- Ag₅Zn₂Ga₅ [C2/m]: DFT-r2SCAN imaginary dielectric function ε_2 (interband only) at 3 eV 9.4, imaginary dielectric function ε_2 (interband only) at 5 eV 3.2
- V₂B₃ [Cmcm]: DFT-r2SCAN imaginary dielectric function ε_2 (interband only) at 0.5 eV 72, imaginary dielectric function ε_2 (interband only) at 0.75 eV 40, imaginary dielectric function ε_2 (interband only) at 1 eV 31, imaginary dielectric function ε_2 (interband only) at 1.25 eV 27, imaginary dielectric function ε_2 (interband only) at 1.5 eV 22, imaginary dielectric function ε_2 (interband only) at 2 eV 21
- GdYPI₂ [P3m1]: r²SCAN+rVV10 size of the spin moment per gadolinium atom with spin-orbit interaction included 7.02 Bohr magnetons
- alpha-VO(TeO₃): r²SCAN+U shifted to the HSE06 gap calculated absorption onset relative to the band gap 0.18 eV, lowest photon energy with direct absorption coefficient α_dir ≥ 10 μm⁻¹ 3.21 eV, α_direct at λ = 589 nm 0.00 per μm, ideal solar cell efficiency for a 0.5 μm thick absorber with direct absorption only 6.5 %